DFT results

With r2SCAN, we obtain for cubic HfFe2Al (space group Fm-3m) (remark: doubtful: the run may have ended in a false, metastable or unconverged electronic or spin state) an atomic volume of 14.5 Å^3/atom.
With r2SCAN, we obtain for Ag2CdSiSeTe3 (space group P1) (P1 order with 42% unlike pairs) an atomic volume of 30.0 Å^3/atom.